Simulation summary

Calculations on AuGeTe (P-3m1) with r2SCAN+rVV10 yield a ρ_calc of 8.94 g/cm³, a ΔE vs. competing phases of 133 meV per atom, an atomisation energy per atom of 3.38 eV per atom and a N(E_F) of 0.46 per eV per atom.

With r2SCAN+rVV10, we obtain for CsSnSe3 (P-1) a mean atomic volume of 32.4 Å³ per atom.

With r2SCAN+U, we obtain for Ba2MnGe2O7 (P-421m) a ρ_calc of 4.85 g/cm³ and a ΔE vs. competing phases of -26 meV per atom.

Calculations on Y2Ge2O7 (P41212) with r2SCAN meta-GGA yield a ρ_calc of 5.02 g/cm³, a ΔE vs. competing phases of 8 meV per atom and an atomisation energy per atom of 6.11 eV per atom.